Simulation summary

r2SCAN+rVV10 shifted to the HSE06 gap predicts that CuSb2F8 (C2/m) has a refractive index n (λ → ∞) of 1.67, a clamped-ion dielectric permittivity ε(∞) of 2.78, a real part of the complex refractive index at 589 nm of 1.70, a long-wavelength Δn of 0.145, a birefringence at a wavelength of 589 nm of 0.178 and an Abbe number Vd of 23.

r²SCAN gives Ga5P3Te2S (Pmm2) a cell volume per atom of 23.6 A^3/atom.

r²SCAN gives CdMgEuP2 (P3m1) a magnetic moment at the Eu site of 6.83 Bohr magnetons.

r2SCAN+rVV10 gives C8H12O8Si (P-421c) a mean H Bader volume of 6.1 Å3, a mean Si Bader volume of 2.9 Å3, a mean C Bader volume of 7.8 Å3 and a mean O Bader volume of 16.8 Å3.

r²SCAN gives V2Nb2SrO11 (R-3m) an energy offset between the first and second valence bands of 0.09 eV.

r²SCAN predicts that Al5Zn2Hf (C2/m) has a reflectivity (450 nm) of 66 %, a reflectivity (550 nm) of 66 %, a reflectivity (633 nm) of 64 % and a reflectivity (650 nm) of 64 %.

r²SCAN gives Ag5NaF6 (C2/m) an electron density-of-states effective mass of 0.49 m_e, an effective conduction band density of states (300 K) of 8.7e+18 cm⁻³, a CB1–CB2 separation of 4.76 eV, a mh* of 2.2 m_e, a m*_DOS,h of 6.3 m_e and a Nv at room temperature of 4e+20 cm⁻³.

r2SCAN+U predicts that NpO6S (P21/c) has a per-atom electron population of the occupied O(2p) states of 4.6 and a DOS-weighted average of E − E_VBM over occupied O 2p states of -2.80 eV.